Task: estimate the hybrid DFT (HSE06) result for tetragonal Cr7Mo (No. 139) (under biaxial strain of +2% in the (001) plane).
Answer: density of states within about 0.2 eV of the Fermi level 0.358 states/eV per atom, energy relative to the unstrained cell 18.42 meV/atom and mean in-plane stress, positive in tension 12.07 GPa

Q: What does DFT (PBEsol) give for Mn2FeB2 (Cmmm)?
A: The density of states within about 0.2 eV of the Fermi level is 0.800 states/eV per atom, the spin polarisation near the Fermi level is 24.34 %, the shear modulus (Hill average) is 156.3 GPa, the Young's modulus (Hill average) is 387.3 GPa, the largest spin moment on one atom is 2.219 μB and the Poisson's ratio (Hill average) is 0.239.

Task: estimate the DFT (PBEsol) result for trigonal Y3PTe2 (No. 164).
Answer: density of states within about 0.2 eV of the Fermi level 0.452 states/eV per atom, shear modulus (Hill average) 40.62 GPa, Young's modulus (Hill average) 103.0 GPa, elastic constant C11 127.4 GPa, elastic constant C12 35.92 GPa and elastic constant C13 58.74 GPa

Q: What does HSE12s give for orthorhombic Cu2WNbTa2 (No. 65)?
A: The density of states within about 0.2 eV of the Fermi level is 0.449 states/eV per atom.

Task: estimate the v2-sregTM result for monoclinic Si4GeSn3 (No. 8).
Answer: density of states within about 0.2 eV of the Fermi level 0.022 states/eV per atom

Task: estimate the DFT (LDA) result for HfFeNiSi2 (I-4m2).
Answer: density of states within about 0.2 eV of the Fermi level 0.597 states/eV per atom

Task: estimate the DFT (LDA) result for rock-salt InP (No. 225) (ε_biax = +1% in the (110) plane, all other strains zero).
Answer: density of states within about 0.2 eV of the Fermi level 0.528 states/eV per atom, mean Fermi velocity 7.741 10⁵ m/s, energy relative to the unstrained cell 2.338 meV/atom and mean in-plane stress, positive in tension 1.989 GPa

Task: estimate the DFT (r2SCAN) result for hexagonal CoTi3 (No. 194) (same cell size and shape as Ti3Ga).
Answer: density of states within about 0.2 eV of the Fermi level 1.631 states/eV per atom

Task: estimate the AM05 result for orthorhombic Nb2TaN (No. 65).
Answer: density of states within about 0.2 eV of the Fermi level 0.646 states/eV per atom and mean Fermi velocity 3.827 10⁵ m/s

Task: estimate the WC result for trigonal Ge5Si2C (No. 156) (under uniaxial strain of -1.5% in the [11-20] direction).
Answer: density of states within about 0.2 eV of the Fermi level 0.091 states/eV per atom

Task: estimate the HSE03 result for rhombohedral Nb2TiC2 (No. 166).
Answer: density of states within about 0.2 eV of the Fermi level 0.219 states/eV per atom

Task: estimate the optPBE-vdW result for TiP-type ZrAs.
Answer: density of states within about 0.2 eV of the Fermi level 0.346 states/eV per atom

Q: What does DFT (LDA) give for tetragonal Al7Cu (No. 123) (same cell size and shape as AgAl7) (remark: doubtful)?
A: The density of states within about 0.2 eV of the Fermi level is 0.369 states/eV per atom.

Q: What does DFT (r2SCAN) give for WIr4Al3 (P4/mmm)?
A: The density of states within about 0.2 eV of the Fermi level is 0.229 states/eV per atom.

Task: estimate the SCAN result for tetragonal MoW2 (No. 123).
Answer: density of states within about 0.2 eV of the Fermi level 0.455 states/eV per atom

Q: What does r2SCAN-L give for trigonal Ti3ZrB2S2 (No. 156)?
A: The density of states within about 0.2 eV of the Fermi level is 0.506 states/eV per atom.